## HgC₃NH₄Br₂ (P1̄, no. 2)
r2SCAN+rVV10 shifted to the HSE06 gap results
zero-frequency electronic refractive index: 1.92
clamped-ion dielectric permittivity ε(∞): 3.67
n at 589 nm: 1.97
long-wavelength Δn: 0.261
optical birefringence at 589 nm: 0.292
Abbe value: 21

## Na₃Ho₃SnS₈ (R3̄m, no. 166)
r2SCAN shifted to the HSE06 gap results
zero-frequency electronic refractive index: 2.27
clamped-ion dielectric permittivity ε(∞): 5.17
n at 589 nm: 2.40
long-wavelength Δn: 0.166
optical birefringence at 589 nm: 0.193
direct absorption edge (α = 1 μm⁻¹): 1.88 eV

## elpasolite Rb₂NaYF₆ (Fm3̄m, no. 225)
r2SCAN shifted to the HSE06 gap results
zero-frequency electronic refractive index: 1.44
clamped-ion dielectric permittivity ε(∞): 2.06
n at 589 nm: 1.44
Abbe value: 98
direct absorption edge (α = 1 μm⁻¹): 9.00 eV
calculated blueshift of the absorption onset from the bandgap: 0.15 eV

## Sr2CeSnO6 (P21/c)
r2SCAN shifted to the HSE06 gap results
zero-frequency electronic refractive index: 1.95
clamped-ion dielectric permittivity ε(∞): 3.80
n at 589 nm: 1.99
long-wavelength Δn: 0.013
optical birefringence at 589 nm: 0.014
Abbe value: 32

## K₂TbScTe₄ (P2/m, no. 10)
r2SCAN+rVV10 shifted to the HSE06 gap results
zero-frequency electronic refractive index: 2.58
clamped-ion dielectric permittivity ε(∞): 6.67
n at 589 nm: 3.03
long-wavelength Δn: 0.225
optical birefringence at 589 nm: 0.518
direct absorption edge (α = 1 μm⁻¹): 2.31 eV

## RbInH2 (Cmcm)
r2SCAN shifted to the HSE06 gap results
zero-frequency electronic refractive index: 2.32
clamped-ion dielectric permittivity ε(∞): 5.37
n at 589 nm: 2.54
long-wavelength Δn: 0.958
optical birefringence at 589 nm: 1.491
direct absorption edge (α = 1 μm⁻¹): 1.52 eV

## Rb4YPu3O12 (I4/mmm)
r2SCAN shifted to the HSE06 gap results
zero-frequency electronic refractive index: 2.17
clamped-ion dielectric permittivity ε(∞): 4.72
n at 589 nm: 2.35
long-wavelength Δn: 0.063
optical birefringence at 589 nm: 0.048
direct absorption edge (α = 1 μm⁻¹): 2.47 eV

## LaInS3 (P21/m)
r2SCAN+rVV10 shifted to the HSE06 gap results
zero-frequency electronic refractive index: 2.45
clamped-ion dielectric permittivity ε(∞): 5.98
n at 589 nm: 2.61
long-wavelength Δn: 0.170
optical birefringence at 589 nm: 0.191
Abbe value: 11

## Li₂PbSiSe₃S (Cm, no. 8)
r2SCAN shifted to the HSE06 gap results
zero-frequency electronic refractive index: 2.64
clamped-ion dielectric permittivity ε(∞): 6.98
n at 589 nm: 2.94
long-wavelength Δn: 0.164
optical birefringence at 589 nm: 0.292
direct absorption edge (α = 1 μm⁻¹): 2.65 eV

## Rb₂TlMg₂Br₇ (I4/mmm, no. 139)
r2SCAN shifted to the HSE06 gap+SOC results
zero-frequency electronic refractive index: 1.84
clamped-ion dielectric permittivity ε(∞): 3.37
n at 589 nm: 1.88
long-wavelength Δn: 0.002
optical birefringence at 589 nm: 0.003
Abbe value: 26

## Ga₂Al₂Sb₂O₉ (Pbam, no. 55)
r2SCAN shifted to the HSE06 gap results
zero-frequency electronic refractive index: 1.95
clamped-ion dielectric permittivity ε(∞): 3.80
n at 589 nm: 1.99
long-wavelength Δn: 0.021
optical birefringence at 589 nm: 0.026
Abbe value: 30

## AcGeIrO₆ (P3̄1c, no. 163)
r2SCAN shifted to the HSE06 gap results
zero-frequency electronic refractive index: 2.34
clamped-ion dielectric permittivity ε(∞): 5.47
n at 589 nm: 1.94
long-wavelength Δn: 0.254
optical birefringence at 589 nm: 0.846
direct absorption edge (α = 1 μm⁻¹): 1.72 eV